First-principles data

bare Cu(111) versus methylated amorphous SiO2 (a model of SiOCH), with 2.8 Si-CH3 and 1.4 OH per nm², initial uptake of dicarbonyl(cyclopentadienyl)(ethyl)ruthenium after the inhibitor (dimethylamino)trimethylsilane (100 Pa; a full layer wherever it stays), precursor at 10 Pa | transition-state theory on optB88-vdW//r²SCAN+rVV10 (no better than guessing on published processes) (remark: r2SCAN+rVV10 missed its lab check on sticking probabilities; first steps on ideal surfaces, not a film's selectivity; one patch of a glass that a learned potential made; the limits are for a further step that takes 1 s or no time; the slab may have a lower form; this approach missed its lab check on selectivity; uptake on Cu(111) may be too low) | lower limit of the common logarithm of the Cu(111)-to-SiOCH uptake-rate ratio at 150 °C 6.8 | lower limit of the common logarithm of the Cu(111)-to-SiOCH uptake-rate ratio at 250 °C 4.8 | lower limit of the common logarithm of the Cu(111)-to-SiOCH uptake-rate ratio at 350 °C 2.6 | upper estimate of log10 of the uptake rate on Cu(111) relative to SiOCH at 150 °C 11.7 | upper estimate of log10 of the uptake rate on Cu(111) relative to SiOCH at 250 °C 8.9 | upper estimate of log10 of the uptake rate on Cu(111) relative to SiOCH at 350 °C 7.3